Computed values

| Formula | Space group | System | lab value | Method | Remark | Calculated smallest direct gap [eV] |
|---|---|---|---|---|---|---|
| aluminum antimonide | - | -1.6% uniaxial strain along [110] | unstrained AlSb (zincblende, F-43m): smallest direct gap = 2.3 eV (0 K, at zone centre) | PBE0 | - | 2.746 |
| Sc4BN5 | C2/m, No. 12 | - | - | r2SCAN+rVV10 | - | 1.318 |
| TiSi3O8 | P3, No. 143 | - | - | hybrid DFT (HSE06) | - | 6.216 |
| wurtzite BeO | P63mc | - | band gap = 10.5 eV (wurtzite, approximate value) | GW (G0W0@LDA) | - | 10.70 |
| PZT 50/50 | P4/mmm, No. 123 | - | - | PW91 | - | 1.680 |
| SiSe2 | P3121 | +1% biaxial strain in the (0001) plane | - | RPBE | - | 1.774 |
| Al3NO3 | R-3m, No. 166 | +2% uniaxial strain along [0001], other dimensions held | - | TASK | - | 6.181 |
| Cd8SSeTe6 | Pmm2, No. 25 | -0.5% biaxial strain in the (100) plane | - | HSE06@PBE | - | 1.188 |
| CsLaAl2As2 | Pm, No. 6 | - | - | HSE06@PBE | doubtful: the step to a band edge, which was taken from another method's bands, may not hold here | 0.651 |
| SnGe3O8 | P2, No. 3 | -2% uniaxial strain along [001] | - | PBEsol+D3(BJ) | - | 1.748 |
| SnPt2S3Se3 | P3m1, No. 156 | +1.5% uniaxial strain along [11-20] | - | DFT (LDA) | - | 0.742 |
| La2ScAlO6 | I4/m, No. 87 | - | - | hybrid DFT (HSE06) | - | 4.931 |
| Cd2SnSiN4 | Pc, No. 7 | - | - | LAK | - | 1.197 |
| GeBi2S2Te2 | - | isolated sheet, +3.2% uniaxial strain in its plane, at right angles to a shortest lattice vector | - | DFT (r2SCAN) | - | 1.155 |
| HfSi2O6 | C222 | -1.6% biaxial strain in the (100) plane | - | DFT (PBE) | - | 5.217 |
| tin carbide | P6_3mc, No. 186 | - | - | HSE06@PBE | - | 1.405 |
| Zn3SeTe2 | I-4m2, No. 119 | - | - | PBEsol+D3 | - | 1.149 |
| GaAlSb2 | R3m, No. 160 | -4.5% uniaxial strain along [11-20], other dimensions held | - | PBE0@PBE | - | 1.635 |
| Al3PAs2 | Imm2, No. 44 | +2% uniaxial strain along [100] | - | GW (G0W0@PBE) | - | 2.361 |
| wurtzite magnesium selenide | P6_3mc, No. 186 | - | MgSe (zinc blende, F-43m): band gap = 4.05 eV (300 K) | HSE06+D3(BJ) | - | 3.650 |
| CuAsPCl | P3m1, No. 156 | - | - | hybrid DFT (HSE06) | - | 1.292 |
| HfZrGe2O8 | C222, No. 21 | - | - | HSE03 | - | 4.553 |
| Ruddlesden-Popper strontium orthotitanate | I4/mmm, No. 139 | at 8 GPa | - | hybrid DFT (HSE06) | - | 3.660 |
| TlInS3 | R3m, No. 160 | - | - | vdW-DF | doubtful: the gap is so narrow that the bands may be crossed or inverted | 0.436 |